Calculated properties

Q: What does PET-MAD-S 1.6 (machine-learned potential) give for MgGeN$_2$ [P3m1] (-1% (0001) biaxial strain)?
A: The energy relative to the unstrained cell is 2.549 meV/atom and the mean in-plane stress, positive in tension is -3.479 GPa.